Computed values

InAgI₂ [I4/mcm] by PBEsol -> calculated band gap Eg 0.40 eV
Ta8C5 [R-3m], +3% uniaxial strain along [0001] by LDA -> density of states within about 0.4 eV of the Fermi energy 0.441 states/eV per atom
Bi₃SbS₆, sheet by PW91 (remark: doubtful) -> E_vac − E_VBM 6.12 eV
VTlCGe [R3m] by PET-OMat-S (machine-learned potential) -> K0 45 GPa
Na2PdC2 [P-3m1], +2.4% biaxial strain in the (0001) plane, other dimensions held by PBEsol -> average electron effective mass 0.21 m₀
Ba₂GeVS₆ [P-3m1] by PBEsol -> density of states within about 0.2 eV of the Fermi energy 0.361 states/eV per atom, degree of spin polarisation around EF 97.63 %, largest atomic spin magnetic moment 1.004 Bohr magnetons
FeSeS [Pmn2₁], (100) in-plane biaxial strain of +2.4% by PET-OMAD-S (machine-learned potential) (remark: without LO-TO splitting) -> highest Γ-point phonon frequency 367 cm⁻¹
Sn₄SSe₂Te [Pm], lattice parameters set to Ge₄SSe₂Te values by rev-vdW-DF2 -> calculated band gap Eg 0.00 eV
TiSSe, sheet, in-plane uniaxial ε = -2.4%, ⊥ shortest lattice translation by GFN1-xTB (tight binding) -> calculated band gap Eg 0.00 eV
hexagonal-diamond Ge [P6₃/mmc] by PBE -> lowest zone-center optical phonon frequency (negative if imaginary) 49.46 cm⁻¹
VNbTi₂O₈ [C2/m] by PBEsol -> density of states within about 0.4 eV of the Fermi energy 0.370 states/eV per atom, degree of spin polarisation around EF 74.02 %, largest atomic spin magnetic moment 1.381 Bohr magnetons
PdPt₂Si [P2₁/m] by PET-OMat-S (machine-learned potential) -> E_f -0.42 eV per atom